Ga$_{3}$Au$_{2}$Pd (#26) by r2SCAN -> calculated density 11.71 g/cc, energy relative to the most stable decomposition products 30 meV atom⁻¹, atomization energy per atom 3.56 eV per atom, N(E$_{F}$) 0.21 per eV per atom
Pt$_{6}$Mn$_{2}$B(111) surface (#225) by r2SCAN -> surface formation energy 1.74 J m⁻²
AuO (#14) by r2SCAN -> E$_{f}$ -0.11 eV per atom
Ga$_{9}$Rh$_{2}$Dy$_{3}$ (#71), neutral gallium vacancy by r2SCAN (remark: 4f moments left out) -> total magnetic moment difference (cell with one vacancy minus perfect cell) 0.00 μ_B
ScHf2Sn (Cmcm) by r2SCAN -> atomic volume 21.8 A^3/atom
NbTe$_{4}$ (#130) by r2SCAN+rVV10 -> modulus of elasticity in shear 25 GPa, tensile modulus 63 GPa
Sr$_{3}$HgGa$_{8}$Se$_{16}$O$_{48}$ (#1) by HSE06 -> calculated bandgap 4.18 eV
NiCo$_{7}$Si$_{16}$ (#225), nitrogen interstitial by r2SCAN -> E$_{bind}$ (single N interstitial) -1.48 eV, volume change on inserting one N atom 10.5 Å^3, change in total cell magnetisation on addition of one nitrogen atom 0.00 μ_B
V$_{3}$Ti$_{2}$Li$_{3}$O$_{10}$ (#2) by r2SCAN+U -> calculated direct gap E$_{g}$^dir 1.37 eV
Tb5SiSe5 (C2/m) by r2SCAN+rVV10 -> atomic volume 26.2 A^3/atom
Ga$_{2}$Cu$_{2}$Y (#139) by r2SCAN -> net magnetization 0.00 μB/atom
OsMoTa$_{2}$(331) surface (#225) by r2SCAN -> surface formation energy 3.42 J m⁻²
Mn$_{4}$N$_{3}$ (#123) by r2SCAN -> calculated bandgap 0.00 eV
C$_{6}$H$_{18}$B$_{10}$O$_{2}$ (#2) by r2SCAN+rVV10 -> E$_{f}$ -0.27 eV per atom
post-perovskite IrCaO$_{3}$(011) surface by r2SCAN -> work function Φ 4.92 eV
GaHf$_{4}$Si(100) surface (#124) by RPBE (remark: on (100), next to Hf) -> RPBE activation energy for N$_{2}$* dissociation 0.96 eV